[HSE06] GeSbTe3 (space group Pc): formation energy from the elements = -0.1 eV atom⁻¹
[r2SCAN] B2La3N3Ni2 (space group I4/mmm): formation energy from the elements = -1.1 eV atom⁻¹
[r2SCAN] Ru4Sn6Te6Th (space group R-3), non-spin-polarized: formation energy from the elements = -0.4 eV atom⁻¹
[r2SCAN+rVV10] Hg2MoSe8W3 (space group P-3m1): formation energy from the elements = -0.5 eV atom⁻¹
[r2SCAN+U] Cu2O4Sr (space group Fmmm): formation energy from the elements = -1.4 eV atom⁻¹
[r2SCAN] Li5Si3 (space group R-3m): formation energy from the elements = -0.2 eV atom⁻¹
[r2SCAN+U] orthorhombic copper(II) niobate: formation energy from the elements = -2.5 eV atom⁻¹
[rev-vdW-DF2] r-boron monosulfide: formation energy from the elements = -0.5 eV atom⁻¹